We ran PBE+D3(BJ) on trigonal Te in P3121 (+1.5% biaxial strain in the (10-10) plane) and found that its wavenumber of the lowest-lying optical phonon at the Brillouin zone centre (negative if imaginary) is 76.56 cm⁻¹.
When L12 PtFe3 is calculated with CHGNet 0.3.0 (machine-learned potential) (remark: without LO-TO splitting), the highest phonon wavenumber at q = 0 (without LO–TO splitting) is 92 cm⁻¹.
We ran DFT (PBE) on RbB2C6 in Amm2 and found that its formation energy per atom is -0.08 eV/atom.
When As3Ga3N4Sb2 in #156 (P = 3 GPa) is calculated with rVV10, the cell volume per atom is 17.0 Å³/atom.
When In4N3P in #215 is calculated with DFT (PBEsol), the bulk modulus B0 is 110 GPa.
When CuAlCl4 in #112 is calculated with DFT (PBEsol), the harmonic mean of the directional hole effective masses is 2.529 m_e.
When BaSrMnWO6 in #216 (P = 8 GPa) is calculated with r2SCAN meta-GGA (remark: doubtful: the k-mesh, or the interpolation on it, may be too coarse), the maximum spin magnetic moment on a single atom is 3.814 μ_B.
When HgZnSSe in #156 is calculated with DFT (PBEsol), the density is 6.569 g/cm3, the average distance from each atom to its closest neighbor is 2.455 Å, the unit-cell edge length a is 4.024 Å and the mean distance between the mercury site and the 4 closest atoms is 2.603 Å.
We ran rev-vdW-DF2 on ZrF4 in #13 (remark: doubtful: it relaxed to a cell whose proportions differ from the given one's by over 8%) and found that its harmonic mean of the directional hole effective masses is 2.939 m_e.
We ran DFT (PBE) on a sheet of AsSbSTe2 and found that its E_vac − E_VBM is 4.73 eV.
When Na2PtH6 in #225 ((001) biaxial strain, ε∥ = +3%, ε⊥ = 0) is calculated with DFT (PBEsol), the strain energy Es is 2.853 meV per atom and the direction-averaged in-plane stress σip (positive for tension) is 1.593 GPa.
We ran rev-vdW-DF2 on FeNbS4 in #187 (under biaxial strain of +1.5% in the (0001) plane) and found that its unit-cell edge length a is 3.294 Å, its c-axis lattice parameter is 11.48 Å, its density is 4.263 g/cm3, its average distance from each atom to its closest neighbor is 2.386 Å, its shortest center-to-vertex distance in the S coordination polyhedron is 2.302 Å and its maximum first-shell S–neighbour separation r_max is 2.470 Å.
We ran SevenNet-0 (machine-learned potential) on Pd3Au2CoSn2 in #25 (remark: not the ground state) and found that its formation energy per atom is -0.21 eV/atom.
We ran SevenNet-0+D3(BJ) (machine-learned potential) on Mg4S2SeTe in #156 and found that its cell volume per atom is 25.6 Å³/atom.
We ran DFT (PBEsol) on HfNb2TiO8 in #35 (+1.5% [001] uniaxial strain) and found that its magnetization M is 0.15 μ_B/atom.
When GaAlP2 in #156 (P3m1 atomic arrangement with 50% mixed pairs) is calculated with r2SCAN meta-GGA, the relative energy vs. the P3m1 ordering with 38% heteroatomic pairs is 0.533 meV per atom.